According to vdW-DF-cx, Ir<sub>4</sub>As<sub>4</sub>Te<sub>3</sub>Se (R3) (remark: doubtful: it includes the strain energy of another functional's geometry) has a mixing enthalpy with respect to P213 IrAsTe and P213 IrAsSe of 20.16 meV atom⁻¹.